Calculated properties

Calculations on CoNi3Si4 [#6] (ε_biax = +1% in the (100) plane) with DFT-LDA yield a density of states within about 0.2 eV of the Fermi level of 0.270 states/eV per atom.

With optB88-vdW, we obtain for HfCoGa [P-62m] (-4.5% biaxial strain in the (10-10) plane, other dimensions held) a density of states within about 0.2 eV of the Fermi level of 0.655 states/eV per atom, an energy relative to the unstrained cell of 79.89 meV/atom and a mean in-plane stress, positive in tension of -21.05 GPa.